Cs4OsO6 [R-3c] | DFT-HSE06 | theoretical band gap: 2.79 eV
RbTaV2O8 [Pnma] | DFT-r2SCAN | theoretical band gap: 3.25 eV
C13H14ClN3O3 [P-1] | DFT-HSE06 | theoretical band gap: 4.38 eV
CaMg14CoO16 [Pmmm] | r2SCAN+U | theoretical band gap: 3.48 eV